Simulation summary

Compound & System & Method & Wiberg bond order from Sb to the ligand's carboxyl O & Lowest Wiberg bond order from Sb to hydroxide & Highest Wiberg bond order from Sb to hydroxide \\
\hline
aqueous [Sb(C2H3O2)(OH)3]⁻ & seesaw, singlet, ligand bound by 1 carboxyl O; ligand, in any protonation state: acetate & ωB97M-V/SMD//B3LYP-D4 with no outer waters & 0.20 & 0.62 & 0.71 \\